Formula	Symmetry	Theory	Result
MoVNaO6	Cm	r2SCAN	average Bader charge of Na 0.90 e; average Bader charge of V 2.28 e; average Bader charge of Mo 2.82 e; average Bader charge of O -1.00 e
PtKS2O9	P-1	r2SCAN	average Bader charge of K 0.92 e; average Bader charge of Pt 1.39 e; average Bader charge of S 4.00 e; average Bader charge of O -1.14 e